{"formula": "isolated neutral Si–As diatomic system", "case": "lowest-lying state found, measured from the free-atom dissociation limit", "xc": "scalar-relativistic LDA", "remark": "not checked against measurements", "interaction energy (1.8 Å apart) [eV]": -3.225, "interaction energy (2 Å apart) [eV]": -4.340}
{"formula": "isolated neutral Ir–Pb diatomic system", "case": "lowest-lying state found, measured from the free-atom dissociation limit", "xc": "scalar-relativistic Hartree-Fock", "remark": "not checked against measurements; lacks spin-orbit coupling, which matters here", "interaction energy (2 Å apart) [eV]": 4.406, "interaction energy (2.2 Å apart) [eV]": 0.996, "interaction energy (2.4 Å apart) [eV]": -0.282}
{"formula": "an isolated pair of neutral C and Mo atoms", "case": "lowest electronic state found, relative to the separate atoms", "xc": "scalar-relativistic PBE0", "remark": "not checked against measurements", "interaction energy (0.9 Å apart) [eV]": 58.08, "interaction energy (1 Å apart) [eV]": 30.84, "interaction energy (1.1 Å apart) [eV]": 15.03, "interaction energy (1.2 Å apart) [eV]": 5.823, "interaction energy (1.3 Å apart) [eV]": 0.491, "interaction energy (1.4 Å apart) [eV]": -2.492}
{"formula": "isolated neutral Cu–Hf diatomic system", "case": "lowest-lying state found, measured from the free-atom dissociation limit", "xc": "scalar-relativistic CCSD(T)", "remark": "not checked against measurements", "interaction energy (0.35 Å apart) [eV]": 7439.4, "interaction energy (0.8 Å apart) [eV]": 401.5, "interaction energy (0.9 Å apart) [eV]": 233.8}
{"formula": "an isolated pair of neutral Rh and Xe atoms", "case": "lowest electronic state found, relative to the separate atoms", "xc": "scalar-relativistic CCSD(T)", "remark": "not checked against measurements", "interaction energy (0.8 Å apart) [eV]": 679.2, "interaction energy (0.9 Å apart) [eV]": 432.7, "interaction energy (1 Å apart) [eV]": 278.7, "interaction energy (1.1 Å apart) [eV]": 178.4, "interaction energy (1.2 Å apart) [eV]": 114.8, "interaction energy (1.3 Å apart) [eV]": 74.60}
{"formula": "isolated neutral Mg–Pb diatomic system", "case": "lowest-lying state found, measured from the free-atom dissociation limit", "xc": "scalar-relativistic MP2", "remark": "not checked against measurements; lacks spin-orbit coupling, which matters here", "interaction energy (1 Å apart) [eV]": 130.1, "interaction energy (1.1 Å apart) [eV]": 84.27, "interaction energy (1.2 Å apart) [eV]": 55.75, "interaction energy (1.3 Å apart) [eV]": 37.55, "interaction energy (1.4 Å apart) [eV]": 25.72, "interaction energy (1.5 Å apart) [eV]": 17.80}
{"formula": "an isolated pair of neutral Ag and Pt atoms", "case": "lowest electronic state found, relative to the separate atoms", "xc": "scalar-relativistic r²SCAN", "remark": "not checked against measurements", "interaction energy (0.9 Å apart) [eV]": 446.8, "interaction energy (1 Å apart) [eV]": 278.3}
{"formula": "isolated neutral Y–Ta diatomic system", "case": "lowest-lying state found, measured from the free-atom dissociation limit", "xc": "scalar-relativistic Hartree-Fock", "remark": "not checked against measurements; lacks spin-orbit coupling, which matters here", "interaction energy (1.8 Å apart) [eV]": 7.396, "interaction energy (2 Å apart) [eV]": 3.357, "interaction energy (2.2 Å apart) [eV]": 1.250}
{"formula": "isolated neutral Ti–Ga diatomic system", "case": "lowest-lying state found, measured from the free-atom dissociation limit", "xc": "scalar-relativistic ωB97M-V", "remark": "not checked against measurements", "interaction energy (0.25 Å apart) [eV]": 7473.7, "interaction energy (0.3 Å apart) [eV]": 4834.8, "interaction energy (0.35 Å apart) [eV]": 3307.9, "interaction energy (0.4 Å apart) [eV]": 2364.7, "interaction energy (0.45 Å apart) [eV]": 1674.6, "interaction energy (0.5 Å apart) [eV]": 1183.3}
{"formula": "an isolated pair of neutral Sc and Pd atoms", "case": "lowest electronic state found, relative to the separate atoms", "xc": "scalar-relativistic ωB97M-V", "remark": "not checked against measurements", "interaction energy (2 Å apart) [eV]": -1.244}
{"formula": "an isolated pair of neutral S and Cr atoms", "case": "lowest electronic state found, relative to the separate atoms", "xc": "scalar-relativistic LDA", "remark": "not checked against measurements", "interaction energy (0.2 Å apart) [eV]": 7399.9, "interaction energy (0.25 Å apart) [eV]": 4737.1, "interaction energy (0.3 Å apart) [eV]": 3110.0, "interaction energy (0.35 Å apart) [eV]": 2111.7, "interaction energy (0.4 Å apart) [eV]": 1488.6, "interaction energy (0.45 Å apart) [eV]": 1075.7}
{"formula": "isolated neutral Si–V diatomic system", "case": "lowest-lying state found, measured from the free-atom dissociation limit", "xc": "scalar-relativistic Hartree-Fock", "remark": "not checked against measurements", "interaction energy (1.6 Å apart) [eV]": 6.167, "interaction energy (1.8 Å apart) [eV]": 2.681, "interaction energy (2 Å apart) [eV]": 0.917}
{"formula": "isolated neutral Cr–Br diatomic system", "case": "lowest-lying state found, measured from the free-atom dissociation limit", "xc": "scalar-relativistic r²SCAN", "remark": "not checked against measurements", "interaction energy (2 Å apart) [eV]": -2.493}
{"formula": "isolated neutral He–Br diatomic system", "case": "lowest-lying state found, measured from the free-atom dissociation limit", "xc": "scalar-relativistic Hartree-Fock", "remark": "not checked against measurements", "interaction energy (0.07 Å apart) [eV]": 8452.6, "interaction energy (0.1 Å apart) [eV]": 4952.8, "interaction energy (0.125 Å apart) [eV]": 3449.1, "interaction energy (0.15 Å apart) [eV]": 2505.5, "interaction energy (0.2 Å apart) [eV]": 1432.5, "interaction energy (0.25 Å apart) [eV]": 890.9}
{"formula": "isolated neutral B–Ge diatomic system", "case": "lowest-lying state found, measured from the free-atom dissociation limit", "xc": "scalar-relativistic PBE0", "remark": "not checked against measurements", "interaction energy (0.8 Å apart) [eV]": 70.60, "interaction energy (0.9 Å apart) [eV]": 45.07, "interaction energy (1 Å apart) [eV]": 29.04, "interaction energy (1.1 Å apart) [eV]": 18.50, "interaction energy (1.2 Å apart) [eV]": 11.11, "interaction energy (1.3 Å apart) [eV]": 5.930}
{"formula": "isolated neutral Te–W diatomic system", "case": "lowest-lying state found, measured from the free-atom dissociation limit", "xc": "scalar-relativistic CCSD(T)", "remark": "not checked against measurements; lacks spin-orbit coupling, which matters here; less sure, as one determinant describes the pair poorly", "interaction energy (2 Å apart) [eV]": 0.108, "interaction energy (2.2 Å apart) [eV]": -2.363}
{"formula": "isolated neutral Mg–K diatomic system", "case": "lowest-lying state found, measured from the free-atom dissociation limit", "xc": "scalar-relativistic MP2", "remark": "not checked against measurements", "interaction energy (1.5 Å apart) [eV]": 13.38, "interaction energy (1.6 Å apart) [eV]": 10.04, "interaction energy (1.8 Å apart) [eV]": 6.129, "interaction energy (2 Å apart) [eV]": 4.033, "interaction energy (2.2 Å apart) [eV]": 2.680, "interaction energy (2.4 Å apart) [eV]": 1.754}
{"formula": "isolated neutral K–Pd diatomic system", "case": "lowest-lying state found, measured from the free-atom dissociation limit", "xc": "scalar-relativistic MP2", "remark": "not checked against measurements", "interaction energy (0.3 Å apart) [eV]": 6127.3, "interaction energy (0.35 Å apart) [eV]": 4173.7, "interaction energy (0.4 Å apart) [eV]": 2908.5, "interaction energy (0.45 Å apart) [eV]": 2096.5, "interaction energy (0.5 Å apart) [eV]": 1550.9, "interaction energy (0.6 Å apart) [eV]": 900.5}
{"formula": "an isolated pair of neutral Se and In atoms", "case": "lowest electronic state found, relative to the separate atoms", "xc": "scalar-relativistic CCSD(T)", "remark": "not checked against measurements", "interaction energy (1.6 Å apart) [eV]": 11.75, "interaction energy (1.8 Å apart) [eV]": 2.868, "interaction energy (2 Å apart) [eV]": -1.012, "interaction energy (2.2 Å apart) [eV]": -2.462}
{"formula": "isolated neutral In–Bi diatomic system", "case": "lowest-lying state found, measured from the free-atom dissociation limit", "xc": "scalar-relativistic r²SCAN", "remark": "not checked against measurements; lacks spin-orbit coupling, which matters here", "interaction energy (2 Å apart) [eV]": 3.900, "interaction energy (2.2 Å apart) [eV]": 0.902, "interaction energy (2.4 Å apart) [eV]": -0.687, "interaction energy (2.6 Å apart) [eV]": -1.289}
{"formula": "isolated neutral N–N atom pair", "case": "lowest-lying state found, measured from the free-atom dissociation limit", "xc": "scalar-relativistic MP2", "remark": "not checked against measurements", "interaction energy (0.7 Å apart) [eV]": 24.17, "interaction energy (0.8 Å apart) [eV]": 4.286, "interaction energy (0.9 Å apart) [eV]": -5.172, "interaction energy (1 Å apart) [eV]": -9.073}
{"formula": "an isolated pair of neutral H and C atoms", "case": "lowest electronic state found, relative to the separate atoms", "xc": "scalar-relativistic ωB97M-V", "remark": "not checked against measurements", "interaction energy (0.05 Å apart) [eV]": 1333.5, "interaction energy (0.07 Å apart) [eV]": 867.2, "interaction energy (0.1 Å apart) [eV]": 535.3, "interaction energy (0.125 Å apart) [eV]": 390.2, "interaction energy (0.15 Å apart) [eV]": 298.5, "interaction energy (0.2 Å apart) [eV]": 190.1}
{"formula": "isolated neutral Br–Lu diatomic system", "case": "lowest-lying state found, measured from the free-atom dissociation limit", "xc": "scalar-relativistic PBE0", "remark": "not checked against measurements", "interaction energy (1.4 Å apart) [eV]": 36.55, "interaction energy (1.5 Å apart) [eV]": 23.14, "interaction energy (1.6 Å apart) [eV]": 13.96, "interaction energy (1.8 Å apart) [eV]": 3.198, "interaction energy (2 Å apart) [eV]": -1.900, "interaction energy (2.2 Å apart) [eV]": -4.137}
{"formula": "isolated neutral B–Tc diatomic system", "case": "lowest-lying state found, measured from the free-atom dissociation limit", "xc": "scalar-relativistic ωB97M-V", "remark": "not checked against measurements", "interaction energy (0.9 Å apart) [eV]": 53.78, "interaction energy (1 Å apart) [eV]": 30.59, "interaction energy (1.1 Å apart) [eV]": 15.85, "interaction energy (1.2 Å apart) [eV]": 7.068, "interaction energy (1.3 Å apart) [eV]": 1.858, "interaction energy (1.4 Å apart) [eV]": -1.173}